Task: estimate the r²SCAN on HSE06 geometries result for a Cl(O)-La(Al) pair in alpha-Al2O3 (charge 0, spin 1/2, about C1 symmetry, nucleus: O with 3 Al at 1.82 to 1.86 Å and 1 La at 2.17 Å, 2.17 Å from the atom with the most spin) (remark: this charge is never the stable one; in a test radical the isotropic part was over 25% off the all-electron value).
Answer: isotropic ¹⁷O hyperfine coupling a -74.3 MHz and axial ¹⁷O hyperfine coupling b (A∥ = a + 2b) -5.30 MHz

Q: What does PBEsol on HSE06 geometries give for the Mg(Ge) defect in hexagonal GeO2 (charge +1, spin 3/2, about C2 symmetry, nucleus: O with 1 Ge at 1.82 Å and 1 Mg at 1.97 Å, with the most spin, mean of 2 alike) (remark: a lower, rearranged state exists; the ground state is unsure)?
A: The isotropic ¹⁷O hyperfine coupling a is -6.73 MHz, the axial ¹⁷O hyperfine coupling b (A∥ = a + 2b) is -33.8 MHz, the quadrupole coupling eQVzz/h of ¹⁷O is -9.99 MHz and the net spin on the atom (in its Voronoi cell) is 0.714 electrons.

Task: estimate the PBEsol on HSE06 geometries result for the Ir(i) defect in m-HfO2 (charge 0, spin 1/2, about C1 symmetry, nucleus: O with 3 Hf at 2.05 to 2.18 Å and 1 Ir at 2.47 Å, 2.47 Å from the atom with the most spin) (remark: this charge is never the stable one).
Answer: isotropic ¹⁷O hyperfine coupling a -57.1 MHz, axial ¹⁷O hyperfine coupling b (A∥ = a + 2b) -21.9 MHz and net spin on the atom (in its Voronoi cell) 0.151 electrons

Q: What does r²SCAN on HSE06 geometries give for a N(O)-Ta(Zr) pair in monoclinic ZrO2 (charge +1, spin 1/2, on the O site with 3 Zr at a mean 2.09 Å, about C1 symmetry, nucleus: O with 3 Zr at 2.06 to 2.15 Å, 2.82 Å from the atom with the most spin) (remark: this charge is never the stable one; in a test radical the isotropic part was over 25% off the all-electron value)?
A: The isotropic ¹⁷O hyperfine coupling a is -6.80 MHz and the axial ¹⁷O hyperfine coupling b (A∥ = a + 2b) is -4.52 MHz.

Task: estimate the DD-PBE0 on HSE06 geometries result for the Ag(Sn) defect in tetragonal rutile SnO2 (charge -1, spin 1, about D2h symmetry, nucleus: O with 2 Sn at 2.02 Å and 1 Ag at 2.14 Å, 2.14 Å from the atom with the most spin, mean of 4 alike).
Answer: isotropic ¹⁷O hyperfine coupling a -37.8 MHz, axial ¹⁷O hyperfine coupling b (A∥ = a + 2b) -15.0 MHz, quadrupole coupling eQVzz/h of ¹⁷O 7.49 MHz and net spin on the atom (in its Voronoi cell) 0.176 electrons

Task: estimate the r²SCAN on HSE06 geometries result for an Al(La)-O(i) pair in hexagonal La2O3 (#164) (charge +1, spin 1/2, about C1 symmetry, nucleus: O with 1 O at 1.34 Å and 5 La at 2.69 to 3.00 Å, 1.34 Å from the atom with the most spin) (remark: in a test radical the isotropic part was over 25% off the all-electron value).
Answer: isotropic ¹⁷O hyperfine coupling a -38.7 MHz and axial ¹⁷O hyperfine coupling b (A∥ = a + 2b) -49.8 MHz

Task: estimate the HSE06 hybrid DFT result for a B(Si)-Si(Hf) pair in Hf1 O4 Si1 (#141) (charge -2, spin 1/2, about Cs symmetry, nucleus: O with 1 Si at 1.61 Å and 1 Hf at 2.10 Å, 2.37 Å from the atom with the most spin, mean of 2 alike).
Answer: isotropic ¹⁷O hyperfine coupling a -83.0 MHz, axial ¹⁷O hyperfine coupling b (A∥ = a + 2b) -6.05 MHz, quadrupole coupling eQVzz/h of ¹⁷O -3.37 MHz, field-gradient asymmetry η 0.52, net spin on the atom (in its Voronoi cell) 0.055 electrons and net s spin on the atom (in its PAW sphere) 0.009 electrons

Task: estimate the DD-PBE0 on HSE06 geometries result for the Co(Hf) defect in Hf1 O4 Zr1 (#7) (polar orthorhombic phase, Hf and Zr in alternate (001) planes, charge -1, spin 2, about C1 symmetry, nucleus: O with 1 Co at 2.01 Å, 1 Hf at 2.02 Å and 1 Zr at 2.13 Å, 2.01 Å from the atom with the most spin).
Answer: isotropic ¹⁷O hyperfine coupling a -14.8 MHz, axial ¹⁷O hyperfine coupling b (A∥ = a + 2b) -4.11 MHz, quadrupole coupling eQVzz/h of ¹⁷O -2.17 MHz and net spin on the atom (in its Voronoi cell) 0.124 electrons